Computed values

formula & space group & case & method & result \\
\hline
(001)-oriented MAB phase manganese aluminium boride surface & - & outermost layer AlB₂, subsurface 2 Mn and, on the other side, outermost layer 2 Mn, subsurface AlB₂ & r²SCAN & mean E_surf 2.62 J/m2; mean tensile surface stress averaged over in-plane directions 1.0 N/m \\
(011)-oriented VFe₂B₄ surface & Immm & outermost layer Fe, subsurface B and, on the other side, outermost layer V, subsurface Fe & r²SCAN & mean E_surf 3.32 J/m2; mean tensile surface stress averaged over in-plane directions 0.7 N/m \\
(110)-oriented Th6Mn23-type Zr₆Fe₂₃ surface & Fm3̄m & outermost layer Zr₂Fe₁₁, subsurface 2 Fe and, on the other side, outermost layer 2 Fe, subsurface 2 Zr & r²SCAN & mean E_surf 2.39 J/m2; mean tensile surface stress averaged over in-plane directions 1.6 N/m \\
Ti8PdZn3 & P4/mmm & (100) surface, ending in Ti4PdZn over Ti4Zn2 and, on the other side, ending in Ti4Zn2 over Ti4PdZn & r²SCAN & mean E_surf 2.17 J/m2; mean tensile surface stress averaged over in-plane directions 2.8 N/m \\
(101̄1)-oriented FeGa surface & R3̄m & outermost layer 2 Ga, subsurface FeGa₂ and, on the other side, outermost layer Fe, subsurface Fe₂Ga & r²SCAN & mean E_surf 1.49 J/m2; mean tensile surface stress averaged over in-plane directions 2.3 N/m \\
La3SnN2 & Pmmn & (010) surface, ending in N over La and, on the other side, ending in LaSn over N & r2SCAN+rVV10 & mean E_surf 0.93 J/m2; mean tensile surface stress averaged over in-plane directions 0.7 N/m \\
(101)-oriented Th₂AlH₄ surface & I4/mcm & outermost layer a half layer of H, subsurface H and, on the other side, outermost layer a half layer of H, subsurface Th & r²SCAN & mean E_surf 1.17 J/m2; mean tensile surface stress averaged over in-plane directions 0.6 N/m \\
(111̄)-oriented Li₂SnSe₃ surface & Cc & outermost layer a half layer of Se, subsurface 2 Li and, on the other side, outermost layer a half layer of Se, subsurface Sn & r2SCAN+rVV10 & mean E_surf 0.53 J/m2; occupied surface-state level above the bulk VBM 0.64 eV; mean tensile surface stress averaged over in-plane directions 0.0 N/m \\
(111)-oriented La₃Os₂O₁₀ surface & C2/m & outermost layer a half layer of O, subsurface O, O, La, OsO, O and O and, on the other side, outermost layer a half layer of O, subsurface O, La, OsO, O and O & r²SCAN & mean E_surf 0.84 J/m2; mean tensile surface stress averaged over in-plane directions 0.5 N/m \\
C12A7 electride (C12A7:e-) & - & (110) surface plane, outermost layer O, subsurface CaAlO, CaO, a half layer of O and Al and, on the other side, outermost layer a half layer of O, subsurface O & r²SCAN & mean E_surf 1.25 J/m2; mean tensile surface stress averaged over in-plane directions 0.5 N/m \\
(101̄1)-oriented SrAs surface & P6̄2m & outermost layer a half layer of Sr, subsurface As & r2SCAN+rVV10 & mean E_surf 0.87 J/m2; occupied surface-state level above the bulk VBM 0.22 eV; mean tensile surface stress averaged over in-plane directions 0.4 N/m \\
(021)-oriented MnCo₆Al₅ surface & Cmmm & outermost layer Al, subsurface Co, Al, Co, Al, Co and Mn and, on the other side, outermost layer Co, subsurface Al, Co, Al, Co and Mn & r²SCAN & mean E_surf 2.71 J/m2; mean tensile surface stress averaged over in-plane directions 1.1 N/m \\
(201̄)-oriented Ba₂Ir₃O₁₀ surface & C2/m & outermost layer Ba (out of BaO₂), subsurface 2 O and, on the other side, outermost layer 2 O (out of BaO₂), subsurface 2 Ir & r²SCAN & mean E_surf 1.04 J/m2; mean tensile surface stress averaged over in-plane directions 0.5 N/m \\
BaPt2 & Fd-3m & (110) surface, ending in Pt over BaPt and, on the other side, ending in BaPt over Pt & r²SCAN & mean E_surf 1.16 J/m2; mean tensile surface stress averaged over in-plane directions 0.7 N/m \\
DyCoC & P42/mmc & (100) surface, ending in Co2C over Dy2C and, on the other side, ending in Dy2C over Co2C & r²SCAN & mean E_surf 2.18 J/m2; mean tensile surface stress averaged over in-plane directions 1.1 N/m \\
(011)-oriented ScVPt₂Sn₂ surface & Pmn2₁ & outermost layer Pt₀.₅Sn (out of ScPtSn), subsurface VPtSn and, on the other side, outermost layer ScPt₀.₅ (out of ScPtSn), subsurface Sn & r²SCAN & mean E_surf 1.62 J/m2; mean tensile surface stress averaged over in-plane directions 0.2 N/m \\
(100)-oriented BaAl₄S₇ surface & Pmn2₁ & outermost layer BaS, subsurface AlS₂ and, on the other side, outermost layer AlS₂, subsurface Al₂S₂ & r²SCAN & mean E_surf 0.59 J/m2; occupied surface-state level above the bulk VBM 0.65 eV; energy separation of unfilled surface states below the conduction-band bottom 0.31 eV; mean tensile surface stress averaged over in-plane directions 0.0 N/m \\
(001)-oriented Zr₂₃S₃₂ surface & P1 & outermost layer Zr₃S₄, subsurface ZrS₄ and, on the other side, outermost layer Zr₂S₄, subsurface 2 Zr & r²SCAN & mean E_surf 0.61 J/m2; mean tensile surface stress averaged over in-plane directions 1.0 N/m \\
Sr7Ru6O21 & R3 & (01-12) surface, ending in SrO (out of SrO2) over SrO2 and Ru and, on the other side, ending in O (out of SrO2) over Ru & r²SCAN & mean E_surf 1.23 J/m2; mean tensile surface stress averaged over in-plane directions 0.2 N/m \\
Lu4Zr3O12 & P1 & (1-32) surface, ending in O over Lu4Zr3O11 and, on the other side, ending in Lu4Zr3O11 over O & r²SCAN & mean E_surf 1.46 J/m2; occupied surface-state level above the bulk VBM 0.61 eV; energy separation of unfilled surface states below the conduction-band bottom 0.34 eV; mean tensile surface stress averaged over in-plane directions 1.3 N/m \\
pseudowollastonite (monocalcium silicate) & C2/c & (010) surface plane, outermost layer Ca₄Si₂O₁₀, subsurface 2 Si and, on the other side, outermost layer 2 O, subsurface 2 Si, 4 O, 4 Ca, 4 O, 2 Si, 2 O and Ca₄Si₂O₁₀ & r²SCAN & mean E_surf 1.15 J/m2; occupied surface-state level above the bulk VBM 0.21 eV; energy separation of unfilled surface states below the conduction-band bottom 0.71 eV; mean tensile surface stress averaged over in-plane directions 0.2 N/m \\
(010)-oriented Zr₃PbO surface & Cmcm & outermost layer 2 Zr, subsurface Zr and, on the other side, outermost layer 2 Pb, subsurface 2 Zr & r²SCAN & mean E_surf 1.54 J/m2; mean tensile surface stress averaged over in-plane directions 3.2 N/m \\
MgCd3Te4 & Amm2 & (010) surface, ending in MgCdTe2 over Cd2Te2 and, on the other side, ending in Cd2Te2 over MgCdTe2 & r2SCAN+rVV10 & mean E_surf 0.40 J/m2; mean tensile surface stress averaged over in-plane directions 0.3 N/m \\
(101̄)-oriented Ba₂SrSnSe₄ surface & P2/m & outermost layer Se, subsurface BaSr and, on the other side, outermost layer BaSnSe₂, subsurface Se & r2SCAN+rVV10 & mean E_surf 0.41 J/m2; occupied surface-state level above the bulk VBM 0.31 eV; mean tensile surface stress averaged over in-plane directions 0.6 N/m \\
(101̄1)-oriented SrPtSb surface & P6̄m2 & outermost layer Pt, subsurface Sr and, on the other side, outermost layer Sb, subsurface Sr & r2SCAN+rVV10 & mean E_surf 0.91 J/m2; mean tensile surface stress averaged over in-plane directions 0.4 N/m \\
(100)-oriented L12 Fe₃Pt surface & Pm3̄m & outermost layer FePt, subsurface 2 Fe and, on the other side, outermost layer 2 Fe, subsurface FePt & r²SCAN & mean E_surf 2.33 J/m2; mean tensile surface stress averaged over in-plane directions 3.2 N/m \\
(111)-oriented inverse Heusler Fe₂CoGe surface & - & outermost layer Fe, subsurface Ge and, on the other side, outermost layer Fe, subsurface Co & r²SCAN & mean E_surf 2.13 J/m2; mean tensile surface stress averaged over in-plane directions 0.8 N/m \\
(0001)-oriented IrSn₄ surface & P3₁21 & outermost layer Sn, subsurface Ir and, on the other side, outermost layer 2 Sn, subsurface Sn & r²SCAN & mean E_surf 0.98 J/m2; mean tensile surface stress averaged over in-plane directions 0.7 N/m \\
(0001)-oriented Pt₃Se₄ surface & R3̄m & outermost layer Se, subsurface Pt & r2SCAN+rVV10 & mean E_surf 0.30 J/m2; cleavage energy per unit area 37.8 meV/Å^2; mean tensile surface stress averaged over in-plane directions 0.4 N/m \\
(001)-oriented LaPdIn₂ surface & Cmcm & outermost layer a half layer of In, subsurface In and, on the other side, outermost layer a half layer of In, subsurface LaPd & r²SCAN & mean E_surf 1.06 J/m2; mean tensile surface stress averaged over in-plane directions 1.5 N/m \\
(112̄0)-oriented Sc₆MnSb₂ surface & P6̄2m & outermost layer Sc, subsurface 2 Sc and, on the other side, outermost layer 2 Sc, subsurface MnSb₂ & r²SCAN & mean E_surf 1.12 J/m2; mean tensile surface stress averaged over in-plane directions 0.9 N/m \\
(100)-oriented Sc₄Mg₃Hf surface & P4/mmm & outermost layer a half layer of Sc, subsurface Mg₃Hf & r²SCAN & mean E_surf 1.38 J/m2; mean tensile surface stress averaged over in-plane directions 1.2 N/m \\